Computed values

1. reaction Cu(Me-amd)* → Cu* + Me-amd* on Al-terminated θ-CuAl2(001), Me-amd: N,N'-dimethylacetamidinate: harmonic transition-state theory on RPBE//rev-vdW-DF2 (remark: the surface itself rearranges; the saddle has no imaginary mode on a rigid slab) log10(k_rev/s⁻¹) at 300 °C, per site at unit coverages 7.8